DFT results

compound; symmetry; method; remark; ΔH_f [eV/atom]; expt.
NiAuIn4; P4/mmm, tetragonal; DFT-r2SCAN; -; -0.3; -
SrCuGa; P6_3/mmc, hexagonal; DFT-PBEsol; -; -0.2; -
Pd3Ag2Pb; Cmmm, orthorhombic; PET-OMat-S (machine-learned potential); -; -0.2; -
ScBiSeTe2; R-3m, rhombohedral; mBEEF; doubtful: it includes the strain energy of another functional's geometry; -0.8; -
La6Al2O; Fm-3m; TM; doubtful: it includes the strain energy of another functional's geometry; -0.8; -
Mn8Ge; I4/mmm, tetragonal; BEEF-vdW; -; 0.0; -
rutile tungsten dioxide; P4_2/mnm, tetragonal; rev-vdW-DF2; -; -2.0; WO2 (P21/c): formation enthalpy -134 kcal/mol
CuIrNi2Al4; Pmm2; DFT-r2SCAN; -; -0.7; -
SrMnGa3; Pm-3m, cubic; DFT-r2SCAN; -; -0.4; -
CdPbHg6Se8; Pm, monoclinic; DFT-r2SCAN; -; -0.3; -
C6H2Cl2Te4; P2_1/c, monoclinic; HSE06+D3(BJ); doubtful: it includes the strain energy of another functional's geometry; 0.4; -
RhIn3; P4_2/mnm, tetragonal; DFT-HSE06; doubtful: it includes the strain energy of another functional's geometry; -0.5; -
WMg6; Fm-3m, cubic; revTPSS; -; 0.4; -
Nb2NiAl3; P63/mmc; DFT-HSE06; doubtful: it includes the strain energy of another functional's geometry; -0.6; -
KF5; I4_1/amd, tetragonal; DFT-PBEsol; -; -1.0; -
LaPtAuPb2; P4/nmm, tetragonal; DFT (LDA); doubtful: it includes the strain energy of another functional's geometry; -0.5; -